Task: estimate the PBEsol result for LiO2Cl in C2/c (remark: without LO-TO splitting).
Answer: highest optical phonon frequency at Γ 828 cm⁻¹

Q: What does HSE12+SOC give for Mg2ScWO6 in C2/m?
A: The electronic density of states near the Fermi level (within about 0.4 eV) is 0.197 states/eV per atom.

Q: What does vdW-DF-cx give for CaLi$_{2}$InS$_{4}$ in #121 (remark: doubtful: it relaxed to a cell whose proportions differ from the given one's by over 8%)?
A: The electronic density of states near the Fermi level (within about 0.2 eV) is 0.854 states/eV per atom.

Q: What does PET-OMAD-S (machine-learned potential) give for Tl$_{2}$SBr$_{5}$Cl in #107?
A: The formation energy from the elements is -0.52 eV per atom.